[DFT-PBEsol] ordered Ga₀.₅Al₀.₅As (P3m1), substitutional cadmium impurity at the gallium site (site 3 of 3), site fraction 1/9: substitution energy = 1.1 eV